At the PET-OMat-S (machine-learned potential) level, Ge2 Ni1 Pt3 Si2 (No. 6) shows an incompressibility of 141 GPa.
At the r2SCAN meta-GGA level, pre-perovskite PTO (No. 87) ((001) biaxial strain, ε = +1.2%) shows a lattice strain Δd/d0 of the (001) planes of -0.612 %.
At the PBE+U level, F5 Ni1 Rb2 (No. 63) shows a lattice parameter a of 6.025 angstrom, a lattice parameter b of 14.55 angstrom and a c-axis lattice parameter of 6.632 angstrom.
At the DFT (PBE) level, Al1 Bi1 O3 (No. 25) shows a lattice parameter a of 3.037 angstrom, a lattice parameter b of 3.999 angstrom, a c-axis lattice parameter of 5.312 angstrom, a volumetric mass density of 7.308 g/cm³, a mean NN distance of 2.022 angstrom and a shortest bond length from O to its first coordination sphere of 1.895 angstrom. Experimentally, Al1 Bi1 O3 (perovskite, R3c) has a density of 8.201 g/cm³ (from unit-cell volume).
At the MACE-MPA-0 (machine-learned potential) level, Co2 Fe1 P2 W1 (No. 26) shows a ΔEf of -0.49 eV per atom.
According to PET-MAD-S 1.6 (machine-learned potential), Ir3 La1 Pb2 (No. 191) has an incompressibility of 144 GPa.
At the DFT-LDA level, Si4C3Ge (P3m1) (remark: doubtful: it includes the strain energy of another functional's geometry) shows a ΔEf of 0.06 eV per atom.
According to MEAM (force field), alpha-cobalt (No. 194) (pressurized to 5 GPa) has a softest optical mode frequency at q = 0 (negative if unstable) of 161.2 cm^-1.